Simulation summary

Crystal; Space group; Theory; Result
Au2(Se2O5)(SeO3)2; C2/c; r2SCAN meta-GGA; "Au 5d electron count per atom (filled states) 8.8; occupied Au 5d band center relative to the valence band maximum -3.39 eV; Se 4p electron count per atom (filled states) 2.1; occupied Se 4p band center relative to the valence band maximum -4.72 eV; O 2p electron count per atom (filled states) 4.8; occupied O 2p band center relative to the valence band maximum -2.90 eV"
ZrNb2Ru3; P4/mmm; r2SCAN meta-GGA; "Zr 4d electron count per atom (filled states) 2.9; occupied Zr 4d band center relative to the Fermi level -3.20 eV; Nb 4d electron count per atom (filled states) 4.0; occupied Nb 4d band center relative to the Fermi level -3.49 eV; Ru 4d electron count per atom (filled states) 7.3; occupied Ru 4d band center relative to the Fermi level -3.35 eV"
RbAgCdSe2; Cmme; r2SCAN+rVV10; "Se 4p electron count per atom (filled states) 5.1; occupied Se 4p band center relative to the valence band maximum -1.95 eV"
NaI·2H2O; P-1; r2SCAN+rVV10; "O 2p electron count per atom (filled states) 5.0; occupied O 2p band center relative to the valence band maximum -4.54 eV; H 1s electron count per atom (filled states) 0.4; occupied H 1s band center relative to the valence band maximum -7.31 eV; I 5p electron count per atom (filled states) 5.6; occupied I 5p band center relative to the valence band maximum -0.56 eV"
C14H13N5O2S; P-1; r2SCAN+rVV10; "N 2p electron count per atom (filled states) 3.1; occupied N 2p band center relative to the valence band maximum -5.03 eV; S 3p electron count per atom (filled states) 3.9; occupied S 3p band center relative to the valence band maximum -2.64 eV"
NiAl2TeO6; C2/c; r2SCAN+U; "Ni 3d electron count per atom (filled states) 8.2; occupied Ni 3d band center relative to the valence band maximum -3.04 eV; Al 3p electron count per atom (filled states) 0.7; occupied Al 3p band center relative to the valence band maximum -4.13 eV; Te 5s electron count per atom (filled states) 1.5; occupied Te 5s band center relative to the valence band maximum -8.46 eV"
ZnInGaTeS3; P1; r2SCAN+rVV10; "Zn 3d electron count per atom (filled states) 10; occupied Zn 3d band center relative to the valence band maximum -6.42 eV; In 5s electron count per atom (filled states) 1.0; occupied In 5s band center relative to the valence band maximum -6.17 eV; In 5p electron count per atom (filled states) 1.6; Ga 4s electron count per atom (filled states) 1.0"
Li2AgLaI6; R3; r2SCAN+rVV10; "Ag 4d electron count per atom (filled states) 10; occupied Ag 4d band center relative to the valence band maximum -2.44 eV; La 5d electron count per atom (filled states) 1.7; La 4f electron count per atom (filled states) 0.2; occupied La 4f band center relative to the valence band maximum -1.07 eV; I 5p electron count per atom (filled states) 5.4"
Ca3NiAl3Sn2; P-62m; r2SCAN meta-GGA; "Ni 3d electron count per atom (filled states) 8.9; occupied Ni 3d band center relative to the Fermi level -1.50 eV; Al 3p electron count per atom (filled states) 2.5; occupied Al 3p band center relative to the Fermi level -2.70 eV; Sn 5s electron count per atom (filled states) 1.5; occupied Sn 5s band center relative to the Fermi level -7.21 eV"
Co3GeSe5; P2/m; r2SCAN meta-GGA; "Se 4p electron count per atom (filled states) 4.3; occupied Se 4p band center relative to the Fermi level -4.59 eV"
Ag2GaAl; C2/c; r2SCAN meta-GGA; "Ag 4d electron count per atom (filled states) 9.8; occupied Ag 4d band center relative to the Fermi level -5.62 eV; Ga 4s electron count per atom (filled states) 1.3; occupied Ga 4s band center relative to the Fermi level -6.21 eV; Ga 4p electron count per atom (filled states) 2.3; occupied Ga 4p band center relative to the Fermi level -4.07 eV"
CsPa2O6; Fd-3m; r2SCAN meta-GGA; "Cs 5p electron count per atom (filled states) 6.0; occupied Cs 5p band center relative to the Fermi level -6.81 eV; Pa 6d electron count per atom (filled states) 1.6; occupied Pa 6d band center relative to the Fermi level -2.72 eV; Pa 5f electron count per atom (filled states) 1.5; occupied Pa 5f band center relative to the Fermi level -1.52 eV"
Cs4KCuO2S; P4/mmm; r2SCAN+rVV10; "O 2p electron count per atom (filled states) 5.3; occupied O 2p band center relative to the valence band maximum -2.28 eV; S 3p electron count per atom (filled states) 5.4; occupied S 3p band center relative to the valence band maximum -1.50 eV"
Hf2RhGe2; P4/mbm; r2SCAN meta-GGA; "Hf 5d electron count per atom (filled states) 3.1; occupied Hf 5d band center relative to the Fermi level -2.79 eV; Rh 4d electron count per atom (filled states) 8.3; occupied Rh 4d band center relative to the Fermi level -3.11 eV; Ge 4s electron count per atom (filled states) 1.2; occupied Ge 4s band center relative to the Fermi level -9.98 eV"
Sr5Ge3; I4/mcm; r2SCAN meta-GGA; "Ge 4s electron count per atom (filled states) 1.7; occupied Ge 4s band center relative to the Fermi level -7.46 eV; Ge 4p electron count per atom (filled states) 4.1; occupied Ge 4p band center relative to the Fermi level -1.22 eV"
Rh4PtZn2Ga; P4/mmm; r2SCAN meta-GGA; "Rh 4d electron count per atom (filled states) 8.5; occupied Rh 4d band center relative to the Fermi level -2.54 eV; Pt 5d electron count per atom (filled states) 8.9; occupied Pt 5d band center relative to the Fermi level -3.44 eV; Zn 3d electron count per atom (filled states) 10; occupied Zn 3d band center relative to the Fermi level -7.17 eV"
BaCu2Si2O7; Pnma; r2SCAN+U; "Ba 5p electron count per atom (filled states) 5.9; occupied Ba 5p band center relative to the valence band maximum -10.73 eV; Cu 3d electron count per atom (filled states) 9.2; occupied Cu 3d band center relative to the valence band maximum -3.24 eV; Si 3p electron count per atom (filled states) 0.9; occupied Si 3p band center relative to the valence band maximum -4.54 eV"
Ac3Si2O7Cl3; P21; r2SCAN meta-GGA; "O 2p electron count per atom (filled states) 5.0; occupied O 2p band center relative to the valence band maximum -2.05 eV; Cl 3p electron count per atom (filled states) 5.3; occupied Cl 3p band center relative to the valence band maximum -1.37 eV"
Cd(SeH)Br; C2/m; r2SCAN+rVV10; "Cd 4d electron count per atom (filled states) 10; occupied Cd 4d band center relative to the valence band maximum -7.57 eV; H 1s electron count per atom (filled states) 0.6; occupied H 1s band center relative to the valence band maximum -4.15 eV; Se 4p electron count per atom (filled states) 4.7; occupied Se 4p band center relative to the valence band maximum -2.08 eV"
La3CuSn3; C2/m; r2SCAN meta-GGA; "Sn 5s electron count per atom (filled states) 1.4; occupied Sn 5s band center relative to the Fermi level -7.30 eV; Sn 5p electron count per atom (filled states) 2.9; occupied Sn 5p band center relative to the Fermi level -2.02 eV"
Ta2W; I4/mmm; r2SCAN meta-GGA; "Ta 5d electron count per atom (filled states) 4.0; occupied Ta 5d band center relative to the Fermi level -1.95 eV; W 5d electron count per atom (filled states) 5.0; occupied W 5d band center relative to the Fermi level -2.03 eV"
Tl2NiPu3O12; P-1; r2SCAN+U; "Pu 6d electron count per atom (filled states) 1.6; occupied Pu 6d band center relative to the valence band maximum -3.98 eV; Pu 5f electron count per atom (filled states) 4.8; occupied Pu 5f band center relative to the valence band maximum -2.28 eV; O 2p electron count per atom (filled states) 4.4; occupied O 2p band center relative to the valence band maximum -2.85 eV"
C28H26N4O6; P-1; r2SCAN+rVV10; "N 2p electron count per atom (filled states) 3.7; occupied N 2p band center relative to the valence band maximum -6.94 eV"
CuV2Se4; Pm; r2SCAN meta-GGA; "Cu 3d electron count per atom (filled states) 9.7; occupied Cu 3d band center relative to the Fermi level -2.42 eV; V 3d electron count per atom (filled states) 3.7; occupied V 3d band center relative to the Fermi level -1.91 eV; Se 4p electron count per atom (filled states) 4.6; occupied Se 4p band center relative to the Fermi level -3.19 eV"
ZnCrO(PO4); C2/c; r2SCAN+U; "Zn 3d electron count per atom (filled states) 9.9; occupied Zn 3d band center relative to the valence band maximum -5.78 eV; Cr 3d electron count per atom (filled states) 4.0; occupied Cr 3d band center relative to the valence band maximum -2.60 eV; P 3p electron count per atom (filled states) 1.1; occupied P 3p band center relative to the valence band maximum -6.95 eV"
W2Fe; I4/mcm; r2SCAN meta-GGA; "W 5d electron count per atom (filled states) 5.0; occupied W 5d band center relative to the Fermi level -2.81 eV; Fe 3d electron count per atom (filled states) 6.9; occupied Fe 3d band center relative to the Fermi level -2.21 eV"
Ag5SiTe6; C2/m; r2SCAN+rVV10; "Ag 4d electron count per atom (filled states) 9.8; occupied Ag 4d band center relative to the Fermi level -4.56 eV; Si 3p electron count per atom (filled states) 2.5; Te 5s electron count per atom (filled states) 1.8; occupied Te 5s band center relative to the Fermi level -11.43 eV; Te 5p electron count per atom (filled states) 4.5"
C6H14N8O4S2; C2/c; r2SCAN+rVV10; "C 2p electron count per atom (filled states) 1.8; occupied C 2p band center relative to the valence band maximum -6.31 eV; H 1s electron count per atom (filled states) 0.5; occupied H 1s band center relative to the valence band maximum -8.02 eV; O 2p electron count per atom (filled states) 4.7; occupied O 2p band center relative to the valence band maximum -3.08 eV"
BaZn2V2O8; P-3; r2SCAN meta-GGA; "O 2p electron count per atom (filled states) 5.0; occupied O 2p band center relative to the valence band maximum -1.92 eV"
GeSiS3; P21/c; r2SCAN+rVV10; "Ge 4s electron count per atom (filled states) 1.9; occupied Ge 4s band center relative to the valence band maximum -5.98 eV; Ge 4p electron count per atom (filled states) 1.8; Si 3p electron count per atom (filled states) 2.2; S 3p electron count per atom (filled states) 4.5; occupied S 3p band center relative to the valence band maximum -2.86 eV"
Ru5GeSi4; P4/mmm; r2SCAN meta-GGA; "Ru 4d electron count per atom (filled states) 7.6; occupied Ru 4d band center relative to the Fermi level -3.56 eV; Ge 4s electron count per atom (filled states) 1.3; occupied Ge 4s band center relative to the Fermi level -10.21 eV; Ge 4p electron count per atom (filled states) 2.5; occupied Ge 4p band center relative to the Fermi level -5.52 eV"
CaZn4Ge2; P2/m; r2SCAN meta-GGA; "Zn 3d electron count per atom (filled states) 10; occupied Zn 3d band center relative to the Fermi level -7.99 eV; Ge 4s electron count per atom (filled states) 1.7; occupied Ge 4s band center relative to the Fermi level -8.95 eV; Ge 4p electron count per atom (filled states) 3.9; occupied Ge 4p band center relative to the Fermi level -3.37 eV"